DFT results

monoclinic HfO [C2/m], no spin | r²SCAN | mass per unit volume 11.52 g/cm^3 | cohesive energy 7.42 eV per atom | density of states at the Fermi energy 0.145 per eV per atom